Calculated properties

Calculations on the Ir(acac)3–O2–H2 thermal ALD process for Ir on Ir(100) (doses: 10 Pa for 2 s then 100 Pa for 10 s then 100 Pa for 10 s, with 5 s purges, acac: acetylacetonate) with a mean-field microkinetic model on optB88-vdW//rev-vdW-DF2 (worse than guessing on published processes) (remark: this model missed its lab check; the model has no sink for the precursor's carbon, so any that stays limits growth; saturation is unsure, as dense layers rebuild the surface; self-limited growth) yield a net Ir deposition per ALD cycle at 100 °C of 0.81 atoms/nm², a net Ir deposition per ALD cycle at 200 °C of 0.77 atoms/nm² and a net Ir deposition per ALD cycle at 300 °C of 0.64 atoms/nm².